First-principles data

Calculations on layered hexagonal (held flat) AlN with Zn on 4.17% of the cation sites and V on 2.08% of the cation sites (stress-free, one quasi-random Al45Zn2VN48 cell) with LDA (remark: not checked against measurements) yield an a-axis lattice constant of 3.279 angstrom and a unit-cell dimension along the c axis of 4.133 angstrom.